Simulation summary

monoclinic GaIn8Pb2 (C2/m) / r2SCAN meta-GGA / magnetic moment: 0.0 μB per atom